Computed values

compound  case  method  remark  segregation energy from a substitutional site in bulk Ir (negative if bound) [eV]
Ni at the coincidence interface of Ir(111) with Si-terminated 3C-SiC(111)  substituting on the most open Ir site, one solute atom per 0.77 nm², matched at 4:3 surface cells, rotated by 30°, SiC strained by 1.9% and 1.9%  r2SCAN  not checked against measurements; an idealized interface, with no sites tried inside the SiC  -0.31